Computed values

bixbyite In2O3 (Ia-3, #206), Ti dopant on an In site next to a Mg dopant on an In site, charge +1, spin 1/2, on the In site with 6 O at a mean 2.18 Å and the In site with 6 O at a mean 2.19 Å, about C1 symmetry, nucleus: In with 6 O at 2.12 to 2.36 Å, 2.36 Å from the atom with the most spin; HSE (remark: a lower, rearranged state exists; the isotropic part lacks core polarization); isotropic ¹¹⁵In hyperfine coupling a: -28.8 MHz; axial ¹¹⁵In hyperfine coupling b (A∥ = a + 2b): -1.40 MHz